First-principles data

BiGaO3 (Pcca) by r2SCAN+rVV10 -> density ρ 7.90 g cm⁻³, decomposition energy ΔE_d (compound minus competing phases) 16 meV per atom, cohesive energy (E_coh) 4.53 eV per atom
Gd₁₅Bi₁₆ScO₄₈ (R3, #146) by r²SCAN -> modulus of rigidity (G) 36 GPa, E-modulus 94 GPa
Gd₈BiAl₇O₂₄ (P1̄, #2) by r²SCAN -> V/N 11.1 Å3/atom
Sr₁₆BiSc₁₅O₄₀ (Cm, #8) by HSE -> theoretical smallest direct band-gap energy E_g,dir 4.19 eV, theoretical band gap with SOC 3.92 eV
Ag₂InGaSe₄ (I4̄, #82) by HSE -> V/N 26.6 Å3/atom
Rh₂Zn₃Sn₂ (P6₃/mmc, #194), (101̄1) surface plane by r²SCAN -> surface energy 1.18 J/m^2
In₃Te₄ (R3̄m, #166) by r2SCAN+rVV10 -> K_0 26 GPa
Bi₃InO₆ (R3̄, #148), (112̄0) surface plane by r²SCAN -> ionization energy 4.87 eV
Nb₅GaSb₂ (I4/mcm, #140), (321) surface plane by r²SCAN -> surface energy 1.84 J/m^2
Ca2Cd2Te3Se (C2) by r2SCAN+rVV10 -> ΔE_f -1.10 eV per atom
pyrochlore La2Hf2O7 (Fd-3m) by a fit to the RPA's screening (on r2SCAN's bands) -> screening parameter μ 1.42 Å⁻¹
Na₆MnTe₄ (P6₃mc, #186), (0001) surface plane by r2SCAN+rVV10 -> surface energy 0.39 J/m^2